According to transition-state theory on r2SCAN+rVV10, a lone Ta atom adsorbed on Au(111) with both in-plane lattice constants expanded by 1.5% (remark: not checked against measurements; the adatom is metastable, as it's lower once it enters or rearranges the surface; the prefactor is assumed, and may be tenfold off; only a scale, as the barrier is under 3 kT) has a hop frequency per pathway in the easiest direction at 400 °C of 1.2e+12 s⁻¹. According to transition-state theory on PBEsol with r2SCAN+rVV10's prefactor, an isolated Ti adatom on Ir(111) under 1.5% biaxial compressive strain (remark: not checked against measurements) has a hop frequency per pathway in the easiest direction at 25 °C of 1e+06 s⁻¹, a hop frequency per pathway in the easiest direction at 100 °C of 2.1e+07 s⁻¹, a hop frequency per pathway in the easiest direction at 250 °C of 6.6e+08 s⁻¹ and a hop frequency per pathway in the easiest direction at 400 °C of 4.5e+09 s⁻¹.